Simulation summary

* AgNiO$_{2}$, slab cut parallel to the (001) plane, film thickness ~7 Å, plane indexed on the ordered lattice: r2SCAN largest spin moment on one atom 0.919 μB
* Sr3V2O8 (R-3m), Sn substituting for V, 25% Sn: r2SCAN (remark: doubtful: the cell's symmetry or starting geometry may have kept it from a lower structure) largest spin moment on one atom 0.319 μB
* CaV2O6 (C2/m), Ge substituting for O (site 3 of 3), 1 in 18: PBEsol+SOC (remark: doubtful: differences from other cells or methods may come from unequal k-meshes, smearings or other settings) largest spin moment on one atom 0.941 μB
* Co8N (Fm-3m), (111) surface, 12.3 Å film: HISS (remark: doubtful: the run may have ended in a false, metastable or unconverged electronic or spin state) largest spin moment on one atom 2.204 μB
* YNi12 (I4/mmm), neutral O interstitial, 26-atom cell: HSE06 largest spin moment on one atom 0.957 μB
* CuGeO3 (C2/m), sheet, 1 layer: HSE06+D3 (remark: not the ground state) largest spin moment on one atom 0.737 μB
* Cu$_{2}$MnZrS$_{4}$ (Fmm2): BEEF-vdW largest spin moment on one atom 4.039 μB
* CuInW$_{2}$O$_{8}$ (P2), neutral W self-interstitial, 24-atom host supercell: r2SCAN (remark: doubtful: differences from other cells or methods may come from unequal k-meshes, smearings or other settings) largest spin moment on one atom 0.880 μB